First-principles data

[LDA] B-Ta2O5, substitutional Mo impurity at the Ta site, 12.5% Mo: total magnetization of the cell = 1 Bohr magnetons, maximum site-projected spin moment = 0.651 Bohr magnetons